Computed values

Nb₄V₂Si₅ (110) (space group No. 72), Si-terminated, with Si and Si beneath by r2SCAN → outward shift δz of outer Si atoms with respect to mid-slab 0.01 Å
barium iron tantalate (111) (space group No. 225), terminated by half a plane of Fe, with BaO₃ beneath by r²SCAN+U → outward shift δz of outer Fe atoms with respect to mid-slab -0.48 Å
AuTe₂Cl (010) (space group No. 63), Cl-terminated, with 2 Te beneath by r²SCAN+rVV10 → outward shift δz of outer Cl atoms with respect to mid-slab -0.35 Å
aluminium selenite (101̄0) (space group No. 176), O-terminated, with Se and 2 O beneath by r2SCAN → outward shift δz of outer O atoms with respect to mid-slab -0.41 Å
Ca (space group Im-3m), (211) surface, ending in half a plane of Ca over Ca by r2SCAN → outward shift δz of outer Ca atoms with respect to mid-slab -0.32 Å
D019 Fe₃Ga (101̄0) (space group No. 194), FeGa-terminated, with 2 Fe beneath by r2SCAN → outward shift δz of outer Fe atoms with respect to mid-slab -0.11 Å, outward shift δz of outer Ga atoms with respect to mid-slab 0.07 Å
BaLaAgSe2S (space group Cmcm), (001) surface, ending in half a plane of BaAgS over Se by r²SCAN+rVV10 → outward shift δz of outer Ba atoms with respect to mid-slab -0.52 Å, outward shift δz of outer S atoms with respect to mid-slab 0.05 Å, outward shift δz of outer Ag atoms with respect to mid-slab -0.15 Å
CoSnF₆ (011̄2) (space group No. 148), terminated by half a plane of F, with 2 F and CoSn beneath by r²SCAN+U → outward shift δz of outer F atoms with respect to mid-slab 0.02 Å
La₂CrN₄ (100) (space group No. 62), La-terminated, with 2 N, N, Cr and LaN beneath by r2SCAN → outward shift δz of outer La atoms with respect to mid-slab -0.06 Å
delta-chromium metal (111), terminated by half a plane of Cr, with Cr beneath by r2SCAN → outward shift δz of outer Cr atoms with respect to mid-slab -0.20 Å
Fe₂BP₃O₁₂ (101̄2) (space group No. 176), O-terminated, with half a plane of O, half a plane of O, half a plane of O, P, P, Fe and 2 O beneath by r²SCAN+U → outward shift δz of outer O atoms with respect to mid-slab 0.12 Å
LiPrO2 (space group P21/c), (001) surface, ending in O over LiPrO by r2SCAN → outward shift δz of outer O atoms with respect to mid-slab -0.05 Å
HoCo₂Si₂ (001) (space group No. 139), terminated by half a plane of Ho, with Si beneath by r2SCAN → outward shift δz of outer Ho atoms with respect to mid-slab -0.37 Å
FePtSbO₆ (101̄0) (space group No. 163), terminated by half a plane of Fe₂O₄, with PtSbO₄ beneath by r²SCAN+U → outward shift δz of outer O atoms with respect to mid-slab 0.00 Å, outward shift δz of outer Fe atoms with respect to mid-slab -0.36 Å
BaCu₂Te₂ (210) (space group No. 62), Cu-terminated, with Cu and Ba beneath by r²SCAN+rVV10 → outward shift δz of outer Cu atoms with respect to mid-slab -0.87 Å
Y₃HfN₄ (110) (space group No. 65), terminated by half a plane of Y, with 2 N beneath by r2SCAN → outward shift δz of outer Y atoms with respect to mid-slab -0.17 Å
Ba3W2O9 (space group R-3c), (01-12) surface, ending in O over BaO by r2SCAN → outward shift δz of outer O atoms with respect to mid-slab -0.02 Å
double perovskite Ca₂CoTeO₆ (112̄), terminated by 0.5 O (out of 2 O), with half a plane of CoTe, 1.5 O (out of 2 O) and O beneath by r²SCAN+U → outward shift δz of outer O atoms with respect to mid-slab 0.08 Å
Ba₂SrO₃ (101̄1) (space group No. 164), terminated by half a plane of O, with Ba, O and Sr beneath by r2SCAN → outward shift δz of outer O atoms with respect to mid-slab -0.17 Å
ScPtZn2 (space group Pmmn), (010) surface, ending in half a plane of ScPt over Zn by r2SCAN → outward shift δz of outer Sc atoms with respect to mid-slab -0.32 Å, outward shift δz of outer Pt atoms with respect to mid-slab -0.27 Å
CaBe₁₃ (100) (space group No. 226), terminated by half a plane of Ca, with 2 Be beneath by r2SCAN → outward shift δz of outer Ca atoms with respect to mid-slab 0.01 Å
beta-molybdenum diboride (101̄1) (space group No. 166), B-terminated, with B and Mo beneath by r2SCAN → outward shift δz of outer B atoms with respect to mid-slab -0.04 Å
elpasolite Rb₂KFeF₆ (111), terminated by half a plane of K, with Rb beneath by r²SCAN+U → outward shift δz of outer K atoms with respect to mid-slab 0.02 Å
Nb3VS6 (space group P6322), (10-10) surface, ending in half a plane of Nb2S4 over Nb2VS4 by r2SCAN → outward shift δz of outer S atoms with respect to mid-slab 0.05 Å, outward shift δz of outer Nb atoms with respect to mid-slab -0.25 Å
Aurivillius-phase Bi₂W₂O₉ (310) (space group No. 60), terminated by O (out of 3 O), with O, W, Bi, O, 2 O, 2 O (out of 3 O) and O beneath by r2SCAN → outward shift δz of outer O atoms with respect to mid-slab -0.03 Å
ZrNi₄In (100) (space group No. 216), terminated by half a plane of Zr, with 2 Ni beneath by r2SCAN → outward shift δz of outer Zr atoms with respect to mid-slab -0.46 Å
La₂Ni₂Zn₃Al (010) (space group No. 8), La₂Ni₂Zn₃Al-terminated, with La₂Ni₂Zn₃Al beneath by r2SCAN → outward shift δz of outer La atoms with respect to mid-slab -0.01 Å, outward shift δz of outer Ni atoms with respect to mid-slab -0.17 Å, outward shift δz of outer Zn atoms with respect to mid-slab -0.10 Å, outward shift δz of outer Al atoms with respect to mid-slab -0.06 Å
BaSm₂PtO₅ (100) (space group No. 127), Sm-terminated, with 2 O beneath by r2SCAN (remark: The ionisation energy lies outside the usual range, so it may be wrong) → outward shift δz of outer Sm atoms with respect to mid-slab -0.41 Å
Y₃In₅S₁₂ (001) (space group No. 11), S-terminated, with InS beneath by r2SCAN → outward shift δz of outer S atoms with respect to mid-slab 0.38 Å
Cu3Al (space group I4/mmm), (112) surface, ending in Cu3Al over Cu3Al by r2SCAN → outward shift δz of outer Cu atoms with respect to mid-slab -0.02 Å, outward shift δz of outer Al atoms with respect to mid-slab 0.07 Å
Sr₂MgAu₄Al₃ (112) (space group No. 115), Al-terminated, with Au beneath by r2SCAN → outward shift δz of outer Al atoms with respect to mid-slab -0.13 Å
barium ditelluride (001) (space group No. 62), Te-terminated, with Ba beneath by r²SCAN+rVV10 → outward shift δz of outer Te atoms with respect to mid-slab 0.04 Å